1. B at a Σ = 5 (001) twist boundary in bcc Mo, one solute atom per 0.99 nm²: r2SCAN (remark: this method missed its lab check) ΔE_seg for the lowest-energy segregation site, bulk Mo interstitial reference (negative = attractive) -3.45 eV
2. C-segregated Mo(110)/TiN(001) coincidence interface, one solute atom per 0.84 nm², matched at 12:10 surface cells, rotated by 26.2°, TiN strained by -1.9% and -4.1%: r2SCAN (remark: not checked against measurements; an idealized interface, with no sites tried inside the TiN) ΔE_seg for the lowest-energy segregation site, bulk Mo interstitial reference (negative = attractive) -2.68 eV